First-principles data

reconstruction of the clean β-phase Ga₂O₃ (010) face, after HCl adsorption (10.2 molecules nm⁻²), periodic surface cell, 1.37 nm² in area | r²SCAN+rVV10 (remark: a rebuilt layer, which a real surface needn't reach; from a provisional projection) | mean ICOHP of the intact back bonds to Ga after the modification (surface O bonded to 1 H of the added atoms) -5.17 eV